Calculated properties

Q: What does r2SCAN shifted to the HSE06 gap give for Sr$_5$ZnGa$_6$S$_{15}$ (Ama2)?
A: The photon energy at which the direct absorption coefficient reaches 1 μm⁻¹ is 3.68 eV, the computed onset energy in excess of the band gap E$_g$ is 0.07 eV, the photon energy at which the direct absorption coefficient reaches 10 μm⁻¹ is 4.52 eV, the 589 nm absorption coefficient due to k-conserving transitions is 0.00 per μm and the η$_{max}$ of an ideal 0.5 μm thick solar cell (direct transitions only) is 0.6 %.

Task: estimate the r2SCAN shifted to the HSE06 gap result for BaGa$_2$O$_4$ (C2).
Answer: photon energy at which the direct absorption coefficient reaches 1 μm⁻¹ 4.82 eV, computed onset energy in excess of the band gap E$_g$ 0.05 eV, photon energy at which the direct absorption coefficient reaches 10 μm⁻¹ 5.61 eV, 589 nm absorption coefficient due to k-conserving transitions 0.00 per μm and η$_{max}$ of an ideal 0.5 μm thick solar cell (direct transitions only) 0.0 %

Q: What does r2SCAN shifted to the HSE06 gap give for TbErW$_2$N$_6$ (C2/c) (remark: 4f levels left out)?
A: The photon energy at which the direct absorption coefficient reaches 1 μm⁻¹ is 3.58 eV, the computed onset energy in excess of the band gap E$_g$ is 0.21 eV, the photon energy at which the direct absorption coefficient reaches 10 μm⁻¹ is 3.72 eV, the 589 nm absorption coefficient due to k-conserving transitions is 0.00 per μm and the η$_{max}$ of an ideal 0.5 μm thick solar cell (direct transitions only) is 0.9 %.

Task: estimate the r2SCAN shifted to the HSE06 gap result for Ba2Sb2O5 (Pnma).
Answer: photon energy at which the direct absorption coefficient reaches 1 μm⁻¹ 3.56 eV, computed onset energy in excess of the band gap E$_g$ 0.18 eV, photon energy at which the direct absorption coefficient reaches 10 μm⁻¹ 3.63 eV, 589 nm absorption coefficient due to k-conserving transitions 0.00 per μm and η$_{max}$ of an ideal 0.5 μm thick solar cell (direct transitions only) 1.1 %

Q: What does r2SCAN shifted to the HSE06 gap give for TlNb(AsO$_4$)$_2$ (P$\bar{3}$m1)?
A: The photon energy at which the direct absorption coefficient reaches 1 μm⁻¹ is 4.18 eV, the computed onset energy in excess of the band gap E$_g$ is 0.33 eV, the photon energy at which the direct absorption coefficient reaches 10 μm⁻¹ is 4.93 eV, the 589 nm absorption coefficient due to k-conserving transitions is 0.00 per μm and the η$_{max}$ of an ideal 0.5 μm thick solar cell (direct transitions only) is 0.0 %.

Task: estimate the r2SCAN+rVV10 shifted to the HSE06 gap result for C$_4$H$_{10}$CuN$_{12}$ (P2$_1$/c).
Answer: photon energy at which the direct absorption coefficient reaches 1 μm⁻¹ 3.58 eV, computed onset energy in excess of the band gap E$_g$ 0.09 eV, photon energy at which the direct absorption coefficient reaches 10 μm⁻¹ 5.21 eV, 589 nm absorption coefficient due to k-conserving transitions 0.00 per μm and η$_{max}$ of an ideal 0.5 μm thick solar cell (direct transitions only) 0.8 %

Task: estimate the r2SCAN+rVV10 shifted to the HSE06 gap result for K$_2$GeBr$_4$ (Fdd2).
Answer: photon energy at which the direct absorption coefficient reaches 1 μm⁻¹ 4.18 eV, computed onset energy in excess of the band gap E$_g$ 0.06 eV, photon energy at which the direct absorption coefficient reaches 10 μm⁻¹ 4.25 eV, 589 nm absorption coefficient due to k-conserving transitions 0.00 per μm and η$_{max}$ of an ideal 0.5 μm thick solar cell (direct transitions only) 0.0 %

Q: What does r2SCAN shifted to the HSE06 gap give for Na$_6$ZrO$_5$ (I4mm)?
A: The photon energy at which the direct absorption coefficient reaches 1 μm⁻¹ is 4.64 eV, the computed onset energy in excess of the band gap E$_g$ is 0.52 eV, the photon energy at which the direct absorption coefficient reaches 10 μm⁻¹ is 5.56 eV, the 589 nm absorption coefficient due to k-conserving transitions is 0.00 per μm and the η$_{max}$ of an ideal 0.5 μm thick solar cell (direct transitions only) is 0.0 %.

Task: estimate the r2SCAN+rVV10 shifted to the HSE06 gap result for Tl$_2$HgPaBr$_6$ (P1).
Answer: photon energy at which the direct absorption coefficient reaches 1 μm⁻¹ 4.29 eV, computed onset energy in excess of the band gap E$_g$ 1.28 eV, photon energy at which the direct absorption coefficient reaches 10 μm⁻¹ 5.09 eV, 589 nm absorption coefficient due to k-conserving transitions 0.00 per μm and η$_{max}$ of an ideal 0.5 μm thick solar cell (direct transitions only) 1.0 %

Task: estimate the r2SCAN+rVV10 shifted to the HSE06 gap result for GdScH$_2$Cl$_4$ (P$\bar{6}$m2).
Answer: photon energy at which the direct absorption coefficient reaches 1 μm⁻¹ 4.21 eV, computed onset energy in excess of the band gap E$_g$ 0.00 eV, photon energy at which the direct absorption coefficient reaches 10 μm⁻¹ 4.22 eV, 589 nm absorption coefficient due to k-conserving transitions 0.00 per μm and η$_{max}$ of an ideal 0.5 μm thick solar cell (direct transitions only) 0.0 %

Task: estimate the r2SCAN+U shifted to the HSE06 gap result for MgNi$_3$(P$_2$O$_7$)$_2$ (P2$_1$/c).
Answer: photon energy at which the direct absorption coefficient reaches 1 μm⁻¹ 5.38 eV, computed onset energy in excess of the band gap E$_g$ 0.05 eV, photon energy at which the direct absorption coefficient reaches 10 μm⁻¹ 6.55 eV, 589 nm absorption coefficient due to k-conserving transitions 0.00 per μm and η$_{max}$ of an ideal 0.5 μm thick solar cell (direct transitions only) 0.0 %

Task: estimate the r2SCAN shifted to the HSE06 gap result for Sr$_4$N$_2$BrCl (R$\bar{3}$m).
Answer: photon energy at which the direct absorption coefficient reaches 1 μm⁻¹ 2.95 eV, computed onset energy in excess of the band gap E$_g$ 0.02 eV, photon energy at which the direct absorption coefficient reaches 10 μm⁻¹ 3.67 eV, 589 nm absorption coefficient due to k-conserving transitions 0.00 per μm and η$_{max}$ of an ideal 0.5 μm thick solar cell (direct transitions only) 5.1 %